LDA predicts that In substituting for Ge (site 1 of 6) in Ge3Si (R3m) (1 in 24) (remark: doubtful) has a net spin magnetic moment per cell of 0.001 Bohr magnetons and a highest spin moment of any atom of 0.000 Bohr magnetons. r²SCAN+D3(BJ)-ATM gives P_Se (site 2 of 3) in ordered ReS0.5Se1.5 (P-1, triclinic) (substitution level 1/18) a net spin magnetic moment per cell of 1 Bohr magnetons and a highest spin moment of any atom of 0.385 Bohr magnetons.